Computed values

| Formula | Space group | Method | Result |
|---|---|---|---|
| SrS2 | Immm | r²SCAN+rVV10 | quadrupole coupling size (S) 46.9 MHz; highest NQR line (S) 23.4 MHz |
| SrGeN₂ | #61 | DFT (r2SCAN) | volume 14.4 Å³ per atom |
| Ca₃CuZn | #12 | DFT (r2SCAN) | nearest neighbours (Cu–Cu) 2.41 Å; nearest neighbours (Zn–Zn) 2.52 Å; nearest neighbours (Ca–Cu) 2.98 Å |
| LaNiAu₂ | #63 | DFT (r2SCAN) | electrons per atom (filled shells, Au 5d) 9.6; band centre from the Fermi level (filled shells, Au 5d) -4.74 eV |
| Cs₄CaPb₃F₁₂ | #229 | DFT (r2SCAN) | energy above hull 16 meV/atom; cohesive energy 4.14 eV/atom; density 5.48 g/cm³; formation energy with spin-orbit coupling -2.896 eV/atom |
| BaScSe₃ | #12 | r²SCAN+rVV10 | hole mass (along b) 0.63 m_e; hole mass (at 2° from c) 0.88 m_e; hole mass (at 2° from the normal to the bc plane) 10 m_e |
| VNi₁₄Ge | #123 | DFT (r2SCAN) | plasma frequency 2.85 eV; rms Fermi velocity 1.63 ×10⁵ m/s; resistivity times mean free path 13.3 ×10⁻¹⁶ Ω m²; lowest plasma frequency 2.55 eV; highest plasma frequency 2.99 eV; resistivity times mean free path along best axis 12.6 ×10⁻¹⁶ Ω m² |
| Au₆AlSn | #12 | DFT (r2SCAN) | field gradient Vzz (Al) -3.84 ×10²¹ V/m²; field gradient's asymmetry (Al) 0.26; quadrupole coupling size (Al) 13.6 MHz; highest NQR line (Al) 4.03 MHz; field gradient Vzz (Sn) -8.15 ×10²¹ V/m²; field gradient's asymmetry (Sn) 0.11 |